An O atom (neighbours Ga at 1.84 Å (which has 4 O), Ga at 1.85 Å (3 O), Ga at 1.89 Å (5 O); 3.17 Å from the defect) at an O vacancy holding one H (charge 0; as H on metal; the missing O was bonded to 2 Ga and 1 Zn; nearest metals Ga at 1.7 Å, Ga at 1.9 Å, Zn at 2.3 Å, Zn at 3.0 Å and Zn at 3.3 Å) in a-GaZnO (Ga:Zn = 1:1) was studied in LAK on r2SCAN geometries (remark: a learned potential made the glass; it may ionize in a larger cell; this form is never the stable one in HSE06), where its net s spin on the atom (in its PAW sphere) equals 0.010 electrons and its net p spin on the atom (in its PAW sphere) equals 0.042 electrons.
A Ga atom (neighbours O at 1.85, 1.91, 1.92, 1.93 and 2.11 Å; nearest metal Ga at 2.82 Å; 4.23 Å from the defect) at an O vacancy (charge +1; the missing O was bonded to 1 In and 2 Ga; nearest metals In at 2.1 Å, Ga at 2.2 Å, Ga at 2.4 Å, Ga at 2.8 Å and Ga at 2.8 Å) in a-InGaO (In:Ga = 1:5) was studied in HSE06 on r2SCAN geometries (remark: a learned potential made the glass; this form is never the stable one in HSE06), where its net s spin on the atom (in its PAW sphere) equals 0.002 electrons, its net p spin on the atom (in its PAW sphere) equals 0.002 electrons and its net d spin on the atom (in its PAW sphere) equals 0.001 electrons.
Within HSE06 on r2SCAN geometries, an O atom (neighbours Ga at 1.88 Å (which has 4 O), Ga at 1.92 Å (4 O), In at 2.23 Å (4 O); 2.97 Å from the defect) at an O vacancy holding one H (charge 0; as H on metal; the missing O was bonded to 1 In and 2 Ga; nearest metals Ga at 1.7 Å, Ga at 1.7 Å, Zn at 2.9 Å, In at 3.4 Å and Zn at 3.5 Å) in amorphous InGaZnO4 (cooled at 270 K/ps) (remark: a learned potential made the glass; this form is never the stable one in HSE06) is found to have a net s spin on the atom (in its PAW sphere) of 0.007 electrons and a net p spin on the atom (in its PAW sphere) of 0.053 electrons.
Within HSE06 on r2SCAN geometries, a Zn atom (neighbours O at 1.94, 1.96 and 2.01 Å; H at 1.78 Å; nearest metal In at 2.86 Å; 1.78 Å from the defect) at an O vacancy with one H 3.4 Å away (charge 0; as H on metal; the missing O was bonded to 1 In, 2 Ga and 1 Zn; the metals nearest to the vacant site are In at 1.8 Å, Zn at 2.0 Å, Ga at 2.5 Å, Ga at 3.2 Å and Ga at 3.3 Å) in amorphous In-Ga-Zn-O (In:Ga:Zn = 1:2:1) (remark: a learned potential made the glass; this form is never the stable one in HSE06) is found to have a net s spin on the atom (in its PAW sphere) of 0.007 electrons, a net p spin on the atom (in its PAW sphere) of 0.024 electrons and a net d spin on the atom (in its PAW sphere) of 0.019 electrons.
A Ga atom (neighbours O at 1.84, 1.86, 1.88 and 1.89 Å; nearest metal Ga at 3.14 Å; 4.95 Å from the defect) at an O vacancy with one H 3.0 Å away (charge 0; as a hydroxyl; the missing O was bonded to 1 In and 2 Ga; the metals nearest to the vacant site are Ga at 1.4 Å, In at 1.7 Å, Ga at 1.7 Å, Ga at 3.3 Å and Ga at 3.4 Å) in amorphous In-Ga-Zn-O (In:Ga:Zn = 1:4:1) was studied in DFT-r2SCAN (remark: a learned potential made the glass; it may ionize in a larger cell), where its net s spin on the atom (in its PAW sphere) equals 0.012 electrons, its net p spin on the atom (in its PAW sphere) equals 0.006 electrons and its net d spin on the atom (in its PAW sphere) equals 0.001 electrons.
Within HSE06 on r2SCAN geometries, an O atom (neighbours Zn at 1.83 Å (which has 2 O), Zn at 1.91 Å (4 O), Zn at 1.96 Å (4 O); 3.29 Å from the defect) at an O vacancy holding one H (charge 0; as H on metal; the missing O was bonded to 2 Ga and 2 Zn; nearest metals Zn at 2.0 Å, Zn at 2.1 Å, Ga at 2.1 Å, Ga at 2.3 Å and Zn at 3.1 Å) in amorphous In-Ga-Zn oxide (In:Ga:Zn = 1:3:6) (remark: a learned potential made the glass; this form is never the stable one in HSE06) is found to have a net s spin on the atom (in its PAW sphere) of 0.003 electrons and a net p spin on the atom (in its PAW sphere) of 0.052 electrons.
Within LAK on r2SCAN geometries, a Zn atom (neighbours O at 1.95, 1.97 and 1.97 Å; nearest metal Zn at 2.72 Å; 2.11 Å from the defect) at an O vacancy (charge +1; the missing O was bonded to 4 Zn; nearest metals Zn at 1.8 Å, Zn at 2.1 Å, Zn at 3.1 Å, Zn at 3.2 Å and In at 3.4 Å) in amorphous In-Ga-Zn-O (In:Ga:Zn = 1:1:4) (remark: a learned potential made the glass; it may ionize in a larger cell; this form is never the stable one in HSE06) is found to have a net s spin on the atom (in its PAW sphere) of 0.057 electrons, a net p spin on the atom (in its PAW sphere) of 0.052 electrons and a net d spin on the atom (in its PAW sphere) of 0.002 electrons.
An O atom (neighbours Ga at 1.93 Å (which has 4 O), Ga at 1.97 Å (5 O), Ga at 1.99 Å (3 O), Zn at 2.07 Å (4 O); 3.2 Å from the defect) at an O vacancy holding one H (charge 0; as H on metal; the missing O was bonded to 3 Ga; nearest metals Ga at 1.7 Å, Ga at 2.0 Å, Ga at 2.0 Å, Zn at 3.5 Å and Ga at 3.5 Å) in a-GaZnO (Ga:Zn = 2:1) was studied in HSE06 on r2SCAN geometries (remark: a learned potential made the glass; this form is never the stable one in HSE06), where its net s spin on the atom (in its PAW sphere) equals 0.007 electrons and its net p spin on the atom (in its PAW sphere) equals 0.033 electrons.
A Zn atom (neighbours O at 1.93, 1.96 and 2.00 Å; nearest metal Zn at 2.86 Å; 1.95 Å from the defect) at an O vacancy with one H 3.9 Å away (charge 0; as H on metal; the missing O was bonded to 1 In and 3 Zn; the metals nearest to the vacant site are In at 1.9 Å, Zn at 1.9 Å, In at 2.4 Å, In at 2.6 Å and Zn at 3.2 Å) in amorphous In-Zn oxide (In:Zn = 1:2) was studied in DFT-r2SCAN (remark: a learned potential made the glass; it may ionize in a larger cell; this form is never the stable one in HSE06), where its net s spin on the atom (in its PAW sphere) equals 0.047 electrons, its net p spin on the atom (in its PAW sphere) equals 0.043 electrons and its net d spin on the atom (in its PAW sphere) equals 0.001 electrons.
Within HSE06 on r2SCAN geometries, a Zn atom (neighbours O at 1.87, 1.91 and 2.06 Å; nearest metal Ga at 2.66 Å; 1.68 Å from the defect) at an O vacancy with one H 3.4 Å away (charge 0; as H on metal; the missing O was bonded to 1 Ga and 3 Zn; the metals nearest to the vacant site are Zn at 1.7 Å, Ga at 1.8 Å, Zn at 2.0 Å, In at 3.2 Å and Ga at 3.5 Å) in amorphous In-Ga-Zn-O (In:Ga:Zn = 3:2:1) (remark: a learned potential made the glass; this form is never the stable one in HSE06) is found to have a net s spin on the atom (in its PAW sphere) of 0.036 electrons, a net p spin on the atom (in its PAW sphere) of 0.050 electrons and a net d spin on the atom (in its PAW sphere) of 0.018 electrons.
Within LAK on r2SCAN geometries, an In atom (neighbours O at 2.05, 2.06, 2.11, 2.14 and 2.60 Å; nearest metal Ga at 3.09 Å; 2.29 Å from the defect) at an O vacancy with one H 2.9 Å away (charge 0; as H on metal; the missing O was bonded to 2 In, 1 Ga and 1 Zn; the metals nearest to the vacant site are Ga at 1.6 Å, In at 2.2 Å, In at 2.3 Å, Zn at 2.4 Å and Ga at 3.2 Å) in amorphous In-Ga-Zn-O (In:Ga:Zn = 3:1:1) (remark: a learned potential made the glass; the structure isn't a minimum in HSE06; it may ionize in a larger cell; this form is never the stable one in HSE06) is found to have a net s spin on the atom (in its PAW sphere) of 0.001 electrons, a net p spin on the atom (in its PAW sphere) of -0.001 electrons and a net d spin on the atom (in its PAW sphere) of 0.003 electrons.
An In atom (neighbours O at 2.11, 2.16 and 2.18 Å; H at 2.05 Å; nearest metal Zn at 2.78 Å; 1.63 Å from the defect) with the most spin in its sphere at an O vacancy holding one H (charge 0; as H on metal; the missing O was bonded to 1 In, 1 Ga and 2 Zn; nearest metals In at 1.6 Å, Zn at 2.3 Å, Zn at 2.4 Å, Ga at 2.4 Å and Ga at 3.5 Å) in amorphous In-Ga-Zn-O (In:Ga:Zn = 1:1:2) was studied in DFT-r2SCAN (remark: a learned potential made the glass; this form is never the stable one in HSE06), where its net s spin on the atom (in its PAW sphere) equals 0.117 electrons, its net p spin on the atom (in its PAW sphere) equals 0.059 electrons and its net d spin on the atom (in its PAW sphere) equals 0.006 electrons.
An O atom (neighbours Zn at 2.09 Å (which has 4 O), In at 2.10 Å (3 O), In at 2.17 Å (6 O), In at 2.27 Å (6 O); 3.16 Å from the defect) at an O vacancy holding one H (charge 0; as H on metal; the missing O was bonded to 3 In; nearest metals In at 1.8 Å, In at 2.3 Å, In at 2.3 Å, Zn at 3.1 Å and In at 3.5 Å) in a-InZnO (In:Zn = 2:1) was studied in LAK on r2SCAN geometries (remark: a learned potential made the glass; it may ionize in a larger cell; this form is never the stable one in HSE06), where its net s spin on the atom (in its PAW sphere) equals 0.004 electrons and its net p spin on the atom (in its PAW sphere) equals 0.044 electrons.
A Ga atom (neighbours O at 1.82, 1.83, 1.87 and 1.90 Å; nearest metal Zn at 2.83 Å; 4.61 Å from the defect) at an O vacancy holding one H (charge 0; as H on metal; the missing O was bonded to 4 Zn; nearest metals Zn at 1.9 Å, Zn at 1.9 Å, Zn at 2.2 Å, Zn at 2.7 Å and Zn at 2.9 Å) in a-GaZnO (Ga:Zn = 1:5) was studied in LAK on r2SCAN geometries (remark: a learned potential made the glass; it may ionize in a larger cell; this form is never the stable one in HSE06), where its net s spin on the atom (in its PAW sphere) equals 0.002 electrons, its net p spin on the atom (in its PAW sphere) equals 0.002 electrons and its net d spin on the atom (in its PAW sphere) equals 0.000 electrons.
Within LAK on r2SCAN geometries, a Zn atom (neighbours O at 1.95, 1.97, 1.97, 2.12 and 2.37 Å; nearest metal Zn at 2.69 Å; 4.79 Å from the defect) at an O vacancy holding one H (charge 0; as H on metal; the missing O was bonded to 1 Ga and 2 Zn; nearest metals Zn at 1.2 Å, Ga at 1.7 Å, Zn at 2.5 Å, Zn at 3.3 Å and Ga at 3.4 Å) in amorphous Ga-Zn oxide (Ga:Zn = 1:2) (remark: a learned potential made the glass; it may ionize in a larger cell; this form is never the stable one in HSE06) is found to have a net s spin on the atom (in its PAW sphere) of 0.004 electrons, a net p spin on the atom (in its PAW sphere) of 0.003 electrons and a net d spin on the atom (in its PAW sphere) of 0.003 electrons.